DFT results

a Si dangling bond back-bonded to three O atoms near the Si(001)/SiO₂ interface, model 2 (2.6 Å into the amorphous SiO2 from interface 1) was studied in r²SCAN (remark: one site in one model; one charge is only metastable; its depth differs with its charge; the same calculation in HSE06 missed its lab check), where its thermodynamic charge-state transition energy (+1/0) from the top of the silicon valence band equals -0.35 eV.